SiI3OC(CH3)(CHC(CH3)(O)) adsorbed on Si-terminated PtSi(011) (axes b < a < c); rev-vdW-DF2 (remark: this method missed its lab check on binding energies; a lower, chelated state may have been missed); harmonic-oscillator adsorption free energy at 10 Pa, 200 °C: -1.16 eV; harmonic-oscillator adsorption free energy at 10 Pa, 300 °C: -0.83 eV; harmonic-oscillator adsorption free energy at 10 Pa, 400 °C: -0.51 eV